Calculated properties

MgIn2Ru3Co6C3 (C2/m)
functional: PBEsol+DMFT
calculated bandgap: 0.0 eV

CoNi (R-3m)
functional: r2SCAN
density of electronic states g(E) within roughly 0.2 eV on either side of the Fermi level: 0.967 states/eV per atom
average Fermi velocity: 3.380 10⁵ m/s
electron spin polarization in an energy window around EF: -72.18 %
largest on-site spin moment: 1.907 μ_B
experiment: CoNi (Fm-3m): ordered moment = 1.8 μB (for Co, neutron diffraction)